Simulation summary

We ran transition-state theory on rev-vdW-DF2//r2SCAN+rVV10 (no better than guessing on published processes) on the initial uptake of tricarbonyl(trimethylenemethane)ruthenium after the inhibitor C6H6 (100 Pa; a full layer wherever it stays) on bare Ru(0001) versus methylated amorphous SiO2 (a model of SiOCH), with 2.8 Si-CH3 and 1.4 OH per nm² (precursor at 10 Pa) (remark: this method missed its lab check on sticking probabilities; first steps on ideal surfaces, not a film's selectivity; one patch of a glass that a learned potential made; the slab may have a lower form; this approach missed its lab check on selectivity; uptake on Ru(0001) is rough; uptake on SiOCH may be too low) and found that its lg of the substrate-to-substrate uptake rate ratio, Ru(0001) divided by SiOCH, T = 150 °C is -4.7.